Calculated properties

* monoclinic Cl3LiZn (C2/m): r2SCAN+rVV10 total magnetic moment per atom 0.00 μB/atom
* tetragonal CaCu4P3 (P4/mmm): DFT-r2SCAN cell volume per atom 14.7 Å^3/atom
* Pd5Ag2Sb (I4/mmm), (116) surface: DFT-r2SCAN E_vac − E_F 4.68 eV
* rhombohedral BiLiS2 (R-3m): r2SCAN with spin-orbit coupling Rashba-like share of the spin pattern at the bottom of the conduction band (r2SCAN meta-GGA) 0.00 %, ΔE_valley (VBM, r2SCAN) 0.000 meV